Computed values

Crystal, Symmetry, Functional, Formation energy [eV/atom], lab value
orthorhombic YLaSe3, Fddd, r2SCAN+rVV10, -2.19, -
matlockite (PbClF), P4/nmm, r2SCAN+rVV10, -2.09, formation enthalpy = -534.7 kJ/mol (298 K)
tetragonal TcV2, I4/mmm, r2SCAN, -0.39, -
SrZr4N6, P2/m, r2SCANh, -1.76, -